First-principles data

formula & symmetry & functional & result \\
\hline
BaPb$_2$Sb$_2$ & #166 & r2SCAN+rVV10 & mean Bader basin volume (Ba) 29.6 Å³; mean Bader basin volume (Pb) 32.7 Å³; mean Bader basin volume (Sb) 43.2 Å³ \\
RbCrF$_6$ & #148 & r2SCAN+U & electron density of states mass 12 m_e; effective density of conduction states at 300 K 1.1e+21 per cm³; distance to the next conduction band of its spin 0.00 eV; distance to the conduction bottom of the other spin 0.90 eV; hole mass 15 m_e; hole density of states mass 12 m_e \\
Sr$_2$BiCmO$_6$ & #14 & DFT (r2SCAN) & nearest neighbours (Bi–O) 2.12 Å; nearest neighbours (Cm–O) 2.30 Å; nearest neighbours (Sr–O) 2.51 Å \\
WMoC & P21/c & DFT (r2SCAN) & permittivity at 633 nm (ε1) -0.78; permittivity at 633 nm (ε2) 21 \\
YAgGa & P-6m2 & DFT (r2SCAN) & mean Bader charge (Y) 1.68 e; mean Bader charge (Ag) -1.00 e; mean Bader charge (Ga) -0.68 e \\
C9H17CoN6 & P-1 & r2SCAN+rVV10 & formation energy -0.10 eV/atom \\
La$_4$PdO$_7$ & #12 & DFT (r2SCAN) & energy above hull 6 meV/atom; cohesive energy 6.51 eV/atom; density 6.92 g/cm³ \\
NiPdTeO$_6$ & #102 & r2SCAN+U shifted to the HSE06 gap & refractive index at 589 nm (across c) 3.02; refractive index at 589 nm (along c) 3.20 \\
La$_6$N$_3$S$_4$Br & #62 & DFT (r2SCAN) & r2SCAN gap without the coupling 1.64 eV \\
Mg$_8$Au$_2$Ge & #71 & DFT (r2SCAN) & interband ε2 (3 eV) 14; interband ε2 (5 eV) 3.0 \\
NbPd14Zn & P4/mmm & DFT (r2SCAN) & quadrupole coupling size (Zn) 0.899 MHz; highest NQR line (Zn) 0.270 MHz \\
K2V3O8 & P4bm & r2SCAN+U & mean Bader basin volume (K) 20.6 Å³; mean Bader basin volume (V) 7.9 Å³; mean Bader basin volume (O) 17.9 Å³ \\
Y2Bi2O7 & P21 & DFT (r2SCAN) & bulk over shear modulus 2.14; longitudinal sound speed 4.89 km/s; transverse sound speed 2.63 km/s; mean sound speed 2.93 km/s; Debye temperature 358 K; minimum lattice thermal conductivity 0.95 W/(m K) \\
KICl$_2$ & #14 & r2SCAN+rVV10 & electron effective mass 3.70 m_e \\
CaAg2RuF8 & P2/m & r2SCAN shifted to the HSE06 gap & refractive index at long wavelengths 1.83; electronic permittivity 3.36; refractive index at 589 nm 2.48; birefringence at long wavelengths 0.318; birefringence at 589 nm 1.351; onset of direct absorption at 1 per μm 2.13 eV \\
V$_3$O$_6$(AsO$_4$) & #115 & r2SCAN+rVV10 & bulk over shear modulus 1.69; longitudinal sound speed 5.71 km/s; transverse sound speed 3.29 km/s; mean sound speed 3.65 km/s; Debye temperature 471 K; minimum lattice thermal conductivity 1.3 W/(m K) \\